| formula | system | method | remark | Ea (forward, from the last local minimum before the TS) [eV] | reverse Ea from the product-side minimum next to the TS [eV] |
|---|---|---|---|---|---|
| reaction AlH2(acac)* → AlH(acac)* + H* on Ru(0001) | acac: acetylacetonate | non-spin-polarized r2SCAN+rVV10//rev-vdW-DF2 | the same calculation in rev-vdW-DF2 missed its lab check; these minima needn't be the lowest | 0.069 | 0.028 |
| surface reaction CF3C(O)O_ads → CF3CO_ads + O_ads on single-crystal Rh(211) | - | non-spin-polarized r2SCAN+rVV10//rev-vdW-DF2 in VASP | the same calculation in rev-vdW-DF2 missed its lab check; these minima needn't be the lowest | 0.405 | 0.551 |